First-principles data

We ran r2SCAN+D3(BJ) on In2Ga2N3As (P3m1) (at 4 GPa) and found that its theoretical band gap is 0.00 eV.
When ZrGa2-type TiAl2 (-1% axial strain in the [010] direction) is calculated with GGA-PBEsol, the theoretical band gap is 0.00 eV.
We ran HSEsol on NaCrO2 (No. 12) and found that its theoretical band gap is 4.62 eV.
When willemite-II Si3N4 (I-43d) is calculated with PBE+D3(BJ), the theoretical band gap is 4.13 eV. As measured, Si3N4 (amorphous) has a band gap of 5.0 eV (298 K).